DFT results

| compound | space group | system | experimental value | functional | calculated energy band gap [eV] |
|---|---|---|---|---|---|
| In3P2Sb | P3m1 | on the lattice of In3P2As | - | LDA | 0.00 |
| MoWPbSrO8 | I-4 | on the lattice of BaSrWMoO8 | - | PBEsol | 3.25 |
| BeZnSnSiP4 | I-4 | - | - | LDA | 0.74 |
| Ga2InPAs2 | I-4m2 | - | - | r2SCAN | 0.85 |
| TiSrF5 | C2/c | at 4.5 GPa | - | r2SCANh | 2.49 |
| PdSc3N | I4/mcm | on the lattice of Sc3PdO | - | SCAN+rVV10 | 0.00 |
| GaInPSb | R3m | - | - | r2SCAN0 | 0.52 |
| alpha-cristobalite silicon dioxide | P4_12_12 | +1% biaxial strain in the (001) plane | unstrained SiO2 (phase not stated): band gap 9.0 eV (indirect) | r2SCAN | 6.27 |
| Li2KSb | R3m | - | - | BLYP | 0.58 |
| IrTaSi | F-43m | -1.5% uniaxial strain along [111] | - | r2SCAN | 0.97 |
| Ac3K2CsTe6 | C2/m | - | - | HISS+SOC | 2.44 |
| InAuHf | F-43m | -1% biaxial strain in the (001) plane | - | MS0 | 0.50 |